| Compound | Space group | Case | Functional | Remark | Result |
|---|---|---|---|---|---|
| ZrPtSe₄ | C2/m | selenium-site iodine (next to 3 Pt), 1 in every 24 substituted | optB88-vdW | - | calculated gap between filled and empty levels 0.000 eV |
| Ac₂CoSnO₆ | C2/m | neutral antisite cobalt on the actinium sublattice, 30-atom supercell | CAM-B3LYP | not the ground state | calculated gap between filled and empty levels 3.855 eV; net spin moment of the cell 13 μB; largest spin moment on one atom 3.176 μB |